First-principles data

We ran PET-OMat-S (machine-learned potential) on tetragonal AgScV2O6 (space group P4/mmm, No. 123) and found that its minimum optical phonon frequency ω_min at the Γ point (imaginary modes negative) is -234.0 cm^-1.
When monoclinic HfSn3O8 (space group P2/m, No. 10) (+1.2% isotropic strain within the (001) plane) is calculated with GLLB-SC, the theoretical VBM–CBM gap is 3.71 eV.
When Ba2PbTiO6 (space group P4/mmm) is calculated with PBEsol (remark: doubtful), the electronic density of states near the Fermi level (within about 0.2 eV) is 0.039 states/eV per atom.
When MnZnTe2 (space group R3m) is calculated with LDA (remark: not the ground state), the average volume per atom is 27.9 Å³ per atom.
Measurements on SiC (3C, F-43m) find a Debye temperature of 1200 K (300 K). Measurements on SiC (phase not stated) find a Poisson's ratio of 0.17 (dense ceramic), a longitudinal speed of sound of 12.2 km/s (ceramic, average over several tests, plate impact tests) and a transverse speed of sound of 7.8 km/s (ceramic, armour-grade tile, density 3.154 g/cm3, ultrasonic). We ran GFN1-xTB (tight binding) on rhombohedral SiC (space group R-3m, No. 166) and found that its single-crystal elastic constant C33 is 459.7 GPa, its single-crystal elastic constant C44 is 102.5 GPa, its isotropic Poisson ratio (VRH) is 0.238, its speed of sound (longitudinal, polycrystalline) is 11.28 km s⁻¹, its polycrystalline transverse sound velocity is 6.612 km s⁻¹ and its θD from the mean sound velocity is 962.5 K.
When tetragonal RuMo4 (space group I4/mmm, No. 139) (4.5 GPa) is calculated with PBE, the electronic density of states near the Fermi level (within about 0.2 eV) is 0.860 states/eV per atom.
We ran rigid-ion Morse (force field) on monoclinic SnSiGeO6 (space group P2, No. 3) and found that its average volume per atom is 18.0 Å³ per atom.
When monoclinic Cu4In3ScO8 (space group P2/m, No. 10) is calculated with MACE-MPA-0 (machine-learned potential), the G_Hill is 32.39 GPa, the VRH Young's modulus is 88.63 GPa, the isotropic Poisson ratio (VRH) is 0.368, the speed of sound (longitudinal, polycrystalline) is 5.226 km s⁻¹, the polycrystalline transverse sound velocity is 2.387 km s⁻¹ and the θD from the mean sound velocity is 331.7 K.
When an ultrathin sheet of Sc2Se2Te (in-plane εxx = εyy = +1.2%) is calculated with PBEsol (remark: without LO-TO splitting), the highest phonon wavenumber at q = 0 (without LO–TO splitting) is 268 cm^-1.
When SnGe4Si (space group Imm2) (+1% biaxial strain in the (001) plane) is calculated with PBEsol, the average volume per atom is 24.5 Å³ per atom.
We ran HSE06@PBE on trigonal In2AlP3 (space group P3m1, No. 156) (-1% isotropic strain within the (11-20) plane) and found that its theoretical VBM–CBM gap is 1.82 eV.
We ran SevenNet-0 (machine-learned potential) on tetragonal Pb2HfSnO6 (space group P4/m, No. 83) (-0.75% isotropic strain within the (001) plane) and found that its strain-induced change in total energy is 1.286 meV per atom and its mean in-plane normal stress in the tension-positive convention is -1.954 GPa.